First-principles data

When LaSiGe (P2/c) (superlattice, 2/2 stacking) is calculated with GGA-PBE, the avg. distance from Si to its 3 NNs is 2.421 Å and the avg. distance from Ge to its 3 NNs is 2.536 Å.